Computed values

Cu₃CaO₄ in Pm3̄n, no. 223 by r²SCAN+U => shear modulus 70 GPa, tensile modulus 184 GPa
Sn₇PtAg₁₆Te₁₆Se₈ in Pm, no. 6 by r²SCAN+rVV10 => shear modulus 11 GPa, tensile modulus 29 GPa
beta-GaInO₃ by r²SCAN+rVV10 => shear modulus 61 GPa, tensile modulus 161 GPa
SiSeS in P2₁/c, no. 14 by r²SCAN+rVV10 => shear modulus 9 GPa, tensile modulus 24 GPa
AlAg₃Sc₄ in P4/mmm, no. 123 by r2SCAN => shear modulus 36 GPa, tensile modulus 96 GPa
ZrY₄N₅ in I4/m, no. 87 by r2SCAN => shear modulus 139 GPa, tensile modulus 334 GPa
In₃₁CuTe₁₆S₃₂ in Cm, no. 8 by r²SCAN+rVV10 => shear modulus 12 GPa, tensile modulus 30 GPa
Rb3GaSb2 in Ibam by r²SCAN+rVV10 => shear modulus 8 GPa, tensile modulus 21 GPa